DFT results

crystal & space group & method & remark & direct-transition absorption onset at α = 1 × 10⁴ cm⁻¹ [eV] & theoretical energy difference ΔE (absorption onset minus band gap) [eV] & direct-transition absorption onset at α = 10 × 10⁴ cm⁻¹ [eV] & absorption coefficient at 589 nm from direct transitions [per μm] & maximum theoretical PV efficiency for a 0.5-micrometer-thick absorber (direct absorption only) [%] \\
\hline
ZnS & P3m1 & r²SCAN shifted to the HSE06 gap & - & 3.42 & 0.03 & 4.61 & 0.00 & 1.6 \\
HfLa2O6Sr & R3 & r²SCAN shifted to the HSE06 gap & - & 5.98 & 0.30 & 6.12 & 0.00 & 0.0 \\
Ba2BiNbO6 & C2/m & r²SCAN shifted to the HSE06 gap & - & 3.21 & 0.12 & 3.78 & 0.00 & 2.6 \\
nitromagnesite (Mg(NO3)2·6H2O) & - & r²SCAN+rVV10 shifted to the HSE06 gap & - & 5.86 & 0.17 & 6.58 & 0.00 & 0.0 \\
Tl2ZnSnF6 & R-3 & r²SCAN shifted to the HSE06 gap & - & 3.74 & 0.04 & 3.92 & 0.00 & 0.4 \\
O9Ra3Yb4 & R32 & r²SCAN shifted to the HSE06 gap & - & 4.26 & 0.01 & 4.31 & 0.00 & 0.0 \\
BaGaF5 & P212121 & r²SCAN shifted to the HSE06 gap & - & 8.64 & 0.11 & 9.37 & 0.00 & 0.0 \\
Mg(VO)2(PO4)2 & P21/c & r²SCAN+U shifted to the HSE06 gap & - & 3.55 & 0.12 & 4.93 & 0.00 & 0.9 \\
Cs3LaF6 & C2/m & r²SCAN shifted to the HSE06 gap & - & 8.27 & 0.56 & 9.13 & 0.00 & 0.0 \\
Hf4O24P6Sr & R-3 & r²SCAN shifted to the HSE06 gap & - & 7.09 & 0.03 & 7.33 & 0.00 & 0.0 \\
dicesium cadmium tetrabromide (Cs2CdBr4) & Pnma & r²SCAN+rVV10 shifted to the HSE06 gap & - & 4.58 & 0.07 & 5.22 & 0.00 & 0.0 \\
CsLiO6P2 & Fdd2 & r²SCAN shifted to the HSE06 gap & - & 8.16 & 0.88 & 9.14 & 0.00 & 0.0 \\
O8TlVW2 & P-3m1 & r²SCAN+U shifted to the HSE06 gap & - & 4.14 & 1.18 & 4.63 & 0.00 & 1.0 \\
BBa2FN2 & Pnma & r²SCAN shifted to the HSE06 gap & - & 3.96 & 0.27 & 4.19 & 0.00 & 0.1 \\
Fr2NaGa3F12 & R-3m & r²SCAN shifted to the HSE06 gap & - & 8.09 & 0.20 & 8.93 & 0.00 & 0.0 \\
Li14O14Pd3Rb2 & Immm & r²SCAN shifted to the HSE06 gap & - & 2.95 & 0.12 & 3.72 & 0.00 & 4.7 \\
SrMgZn2O4 & I-42m & r²SCAN shifted to the HSE06 gap & - & 3.43 & 0.35 & 4.28 & 0.00 & 1.4 \\
C7H12O10SZn & Cc & r²SCAN+rVV10 shifted to the HSE06 gap & - & 4.29 & 0.00 & 4.32 & 0.00 & 0.0 \\
C18H17BrN2O2 & P21 & r²SCAN+rVV10 shifted to the HSE06 gap & - & 4.25 & 0.18 & 4.25 & 0.00 & 0.0 \\
Br4FeMn & C2/m & r²SCAN+U+rVV10 shifted to the HSE06 gap & - & 3.63 & 0.45 & 5.23 & 0.00 & 0.7 \\
Cs3ErF6 & C2/m & r²SCAN shifted to the HSE06 gap & 4f levels left out & 8.38 & 0.22 & 9.48 & 0.00 & 0.0 \\
BiCl6Rb3 & P2_1/c & r²SCAN shifted to the HSE06 gap + spin-orbit coupling & - & 3.98 & 0.04 & 3.98 & 0.00 & 0.0 \\
BiO4Te & C2 & r²SCAN shifted to the HSE06 gap & - & 3.95 & 0.21 & 4.24 & 0.00 & 0.1 \\
C17H18N2O3 & P-1 & r²SCAN+rVV10 shifted to the HSE06 gap & - & 3.32 & 0.09 & 3.32 & 0.00 & 2.1 \\